Formula & Case & Theory & Remark & Result \\
\hline
Rh(CH2CHCHCH2)Cp adsorbed on Rh(111) & - & optB88-vdW//rev-vdW-DF2 & the same calculation in rev-vdW-DF2 missed its lab check on binding energies; some starts fell apart, so it may be short-lived & harmonic free energy of adsorption at 10 Pa (200 °C) -1.49 eV; harmonic free energy of adsorption at 10 Pa (300 °C) -1.22 eV; harmonic free energy of adsorption at 10 Pa (400 °C) -0.94 eV \\
Al(C$_2$H$_5$)* + H* → Al* + C$_2$H$_6$* on the Al-terminated Al$_3$Ta(110) surface & - & rev-vdW-DF2 & this method missed its lab check; a lower minimum lies just before the saddle & activation barrier from the separately adsorbed reactants 1.24 eV \\
2H-AlN & oxygen at an interstitial site (O$_{\mathrm{i}}$), charge -1, spin 1/2, about Cs symmetry, nucleus: Al with 1 O at 1.73 Å and 3 N at 1.88 Å, 3.14 Å from the atom with the most spin & DFT-HSE06 & this charge is never the stable one; the isotropic part lacks core polarization & isotropic ²⁷Al hyperfine coupling a -8.75 MHz; axial ²⁷Al hyperfine coupling b (A∥ = a + 2b) 1.03 MHz \\
unsupported (011) nanosheet comprising 8 cationic layers of orthorhombic Pca21-ZrO$_2$ & [001] polar axis, NH groups replacing oxygen one for one, 1 per 38 Å² on each face, face polarity from the unrelaxed cut & one-shot HSE06 on r2SCAN+rVV10 orbitals and geometries & not checked against measurements; the film left that phase as it relaxed, and what it became depends on the search; sensitive to the arrangement of H; the k-mesh can miss a band edge & ionisation energy (polarization's positive face) 6.10 eV; ionisation energy (polarization's negative face) 6.10 eV; electron affinity (polarization's positive face) 1.32 eV; electron affinity (polarization's negative face) 1.32 eV; theoretical band gap (counting any surface states) 4.77 eV \\
a stack of MoSe2, WSe2 and WSe2 (bottom to top) in AbA CaC BcB stacking & sites lettered from the bottom, anions in capitals, strained to a common lattice & rev-vdW-DF2 & not checked against measurements & theoretical band gap 1.11 eV \\
SiOCH model surface of methylated a-SiO$_2$ (2.8 Si-CH$_3$/nm², 1.4 OH/nm²) & reaction O-H* + Ru(dmpd)2 → O-Ru(dmpd)* + Hdmpd (Ru(dmpd)2 = bis(2,4-dimethylpentadienyl)ruthenium), 1.45 nm² periodic slab, gas held at 10 Pa & transition-state theory on r2SCAN+rVV10 & this method missed its lab check on sticking probabilities; one patch of a glass that a learned potential made; the saddle may be that of another motion; the slab may have a lower form & log10 of the net rate per site in s⁻¹, ignoring competing reactions (150 °C) -6.6; log10 of the net rate per site in s⁻¹, ignoring competing reactions (250 °C) -5.3; log10 of the net rate per site in s⁻¹, ignoring competing reactions (350 °C) -4.6; log10 of the net rate per site in s⁻¹, ignoring competing reactions (450 °C) -4.0 \\
bare Si(100) in the p(2×2) buckled-dimer reconstruction & C atom (bonded to 3 H and Pt; C-Pt 2.10 Å) of intact adsorbed Pt(MeCp)Me3, adsorbed at a surface density of 0.85 × 10¹⁴ per cm² & PBEsol ΔSCF on r2SCAN+rVV10 geometries & its lab check passed, but had no case like this; partly dissociated, with a bond stretched by over 18%; at best metastable, as a reacted form is lower; a charge-transfer final state, so the main line may lie higher & core-level C 1s binding energy (from the vacuum level of the adsorbate-free surface, calibrated to one measured line) 288.32 eV \\
amorphous-phase Ga$_2$O$_3$ & O atom (neighbours Ga at 1.96 Å (which has 5 O), Ga at 1.97 Å (5 O), Ga at 2.01 Å (6 O); 2.62 Å from the defect) at interstitial H (charge -1; as H on metal; nearest metals Ga at 1.5 Å, Ga at 3.0 Å, Ga at 3.1 Å, Ga at 3.1 Å and Ga at 3.2 Å) & DFT-r2SCAN & such values missed their lab check; a learned potential made the glass; usually not the lowest form at this charge & quadrupole coupling C_Q of ¹⁷O 4.80 MHz; field-gradient asymmetry η 0.32 \\